DFT results

hexagonal iron nickel arsenide (FeNiAs) (P-62m, No. 189) by DFT (r2SCAN) (remark: the magnetic order is undecided) => magnitude of the spin polarization at the Fermi level 17 %